With r2SCAN, we obtain for Ti2Fe3IrSi2 (I-42d) a density of 8.80 g/cm³ and a cohesive energy of 5.57 eV/atom. With r2SCAN, we obtain for Zr3AlB8 (P6/mmm) a density of 5.43 g/cm³, an energy above competing phases of 58 meV/atom, a cohesive energy of 6.60 eV/atom and a states at Fermi level of 0.14 per eV per atom.